Simulation summary

a-InGaZnO₄ (cooling rate 270 K/ps), O atom (bonded to 2 In, 1 Ga and 1 Zn; to 1 In, 1 Ga and 1 Zn without the defect; 3.74 Å from the defect) at an O vacancy holding two H (charge +2; as one H on metal and a hydroxyl; the missing O was bonded to 3 Zn; nearest metals Zn at 1.8 Å, Zn at 2.2 Å, Zn at 2.5 Å, Zn at 3.2 Å and In at 3.7 Å) by HSE06 on r²SCAN geometries (remark: such values missed their lab check; a learned potential made the glass) => ¹⁷O QCC (C_Q) 1.94 MHz
amorphous 2:2:1 indium-gallium-zinc oxide, O atom (bonded to 1 In, 1 Ga and 1 Zn at 1.81 to 2.07 Å), quenched, defect-free, sample ID 4 by HSE06 on r²SCAN geometries (remark: such values missed their lab check; a learned potential made the glass) => ¹⁷O QCC (C_Q) -5.20 MHz